First-principles data

PBEsol ΔSCF on r2SCAN+rVV10 geometries gives a surface Ti atom (bonded to 5 N, and to O of the adsorbate; 0.1 Å below the adsorbate-free surface's top heavy atom) beside intact adsorbed acetic acid on clean TiN(100) surface (coverage = 0.86/nm2) (remark: its lab check passed, but had no case like this) a ΔBE(Ti 2p3/2) vs. the substrate peak of 0.16 eV.